First-principles data

| formula | symmetry | system | method | result |
|---|---|---|---|---|
| Sr2FeH6 | Fm-3m | - | DFT (r2SCAN) | pressure coefficient of the band gap dE_g/dP 11.3 meV/GPa; theoretical V(dE_g/dV) -0.62 eV; theoretical dE_g^dir/d ln V -1.04 eV; inverse volume compressibility 55.0 GPa |
| clinopyroxene CaNiGe2O6 | - | - | r2SCAN+U | shortest Ge–O distance 1.72 Å; shortest Ni–O distance 2.07 Å; shortest Ca–O distance 2.36 Å |
| Ba3CaSi2 | Ibam | - | DFT (r2SCAN) | theoretical Eg (direct) 0.15 eV |
| UCu5 | F-43m | - | DFT (r2SCAN) | U 6d orbital occupancy per atom 3.5; U 6d-band center vs. EF (occupied states) -3.21 eV; U 5f orbital occupancy per atom 3.0; U 5f-band center vs. EF (occupied states) -0.73 eV; Cu 3d orbital occupancy per atom 9.7; Cu 3d-band center vs. EF (occupied states) -3.36 eV |
| LaYNi4In2 | Pmm2 | - | DFT (r2SCAN) | color coordinate L* 79; a* (CIELAB colour) -2; colour coordinate b* 1; chroma C* 2 |
| Fr2KScI6 | Fm-3m | - | r2SCAN+rVV10 | shortest Sc–I distance 2.87 Å; shortest K–I distance 3.27 Å; shortest Fr–I distance 4.35 Å |
| Ca6GaSb2 | P-62m | 121Sb Mössbauer spectrum | r2SCAN+rVV10 | Sb Mössbauer isomer shift with respect to InSb 1.46 mm/s; eQV_zz(Sb) -1.52 mm/s; EFG Vzz (Sb) 3.46 ×10²¹ V/m²; asymmetry parameter η of the Sb EFG tensor 0.00 |
| Ba5Pt2Ag | I4/mcm | - | DFT (r2SCAN) | theoretical energy band gap 0.00 eV |
| RbLuZnO3 | Cmcm | - | hybrid DFT (HSE06) | theoretical energy band gap 4.34 eV |
| Ti3Ni2Ga4 | C2/m | - | DFT (r2SCAN) | G 80.4 GPa; modulus of elasticity 202 GPa; lateral contraction ratio ν 0.26; calculated density 6.96 g/cm3; inverse volume compressibility 137 GPa; AU 0.08 |
| LiAgMnCl4 | Imma | - | r2SCAN+U | shortest Mn–Cl distance 2.51 Å; shortest Ag–Cl distance 2.52 Å; shortest Li–Cl distance 2.54 Å |
| AuBi2As | R3m | - | r2SCAN+rVV10 | resistivity × MFP, worst axis 15.9 ×10⁻¹⁶ Ω m² |
| GdHPo | P-6m2 | - | r2SCAN shifted to the HSE06 gap | theoretical optical absorption onset relative to Eg 0.06 eV; direct absorption onset at α = 10 μm⁻¹ 2.49 eV; direct absorption coefficient at 589 nm 0.00 per μm; theoretical maximum power conversion efficiency of a 0.5 μm thick solar cell from direct absorption 18.1 % |
| MgRuZn4 | Immm | - | DFT (r2SCAN) | enthalpy of formation -0.16 eV per atom |
| Ti3Bi | Cmcm | - | DFT (r2SCAN) | ωp 1.95 eV; √⟨v_F²⟩ 2.01 ×10⁵ m/s; λ × ρ0 27.8 ×10⁻¹⁶ Ω m²; minimum plasma frequency 1.70 eV; highest plasma frequency ωp in any direction 2.31 eV; product of bulk resistivity and mean free path (ρ0λ) along the optimal axis 20.0 ×10⁻¹⁶ Ω m² |
| L1₂-ordered Pt3Ag | - | - | DFT (r2SCAN) | ωp 6.35 eV; √⟨v_F²⟩ 5.28 ×10⁵ m/s; λ × ρ0 7.19 ×10⁻¹⁶ Ω m² |